Calculations on BiSb3STe5 (Pm) (-1.2% uniaxial strain along [001]) with HISS+SOC (remark: doubtful: the gap is so narrow that the bands may be crossed or inverted) yield a calculated direct gap Eg,dir of 0.130 eV.